Computed values

According to r2SCAN+rVV10, non-polar orthorhombic (Pbcn) HfO2 with La on 12.5% of the cation sites and compensating vacancies on 3.12% of the O sites, with the dopants filling adjacent cation planes in turn, normal to the polar phase's c axis (no applied stress or strain, modeled with a Hf28La4O62 cell) has an average AIM (Bader) charge of La of 2.15 e, an average AIM (Bader) charge of Hf of 2.72 e and an average AIM (Bader) charge of O of -1.37 e.